Crystal	Space group	System	Method	Remark	Result
a-InGaZnO (In:Ga:Zn = 2:3:1)	-	O atom (neighbours In at 2.17 Å (which has 5 O), In at 2.21 Å (6 O), In at 2.21 Å (5 O), In at 2.23 Å (6 O)), defect-free, quenched sample 7, 1 eV broadening, energy scale calibrated to ZnO's measured peak	r2SCAN with half a core hole	such values missed their lab check; a learned potential made the glass	rising-edge energy at 0.25 Mb in the O K-edge absorption spectrum 531.24 eV; center of gravity of the O K-edge absorption from 528 to 548 eV 538.60 eV; O K-edge XAS peak position (1st of 3 peaks) 532.8 eV; position of the 2nd of 3 oxygen K-edge absorption peaks 537.2 eV; E_peak (O K-edge absorption, peak 3 of 3) 540.1 eV
hafnium dioxide	Pca2₁	N-N pair (NO–NO), charge +3, spin 1/2, on the O site with 3 Hf at a mean 2.10 Å and the O site with 4 Hf at a mean 2.18 Å, about C1 symmetry, nucleus: N with 1 N at 1.17 Å and 3 Hf at 2.24 to 2.70 Å, part of the defect and with the most spin	PBEsol on HSE06 geometries	the electron may be partly the host's own	¹⁴N isotropic hyperfine coupling constant 3.49 MHz; dipolar hyperfine coupling T of ¹⁴N (A∥ = A_iso + 2T) 21.8 MHz; ¹⁴N nuclear quadrupole coupling constant 3.19 MHz; local spin population from Voronoi analysis 0.414 electrons